PBE gives cubic TiGa3N4 in Pm-3m (remark: without LO-TO splitting) a top zone-centre optical mode of 532 1/cm.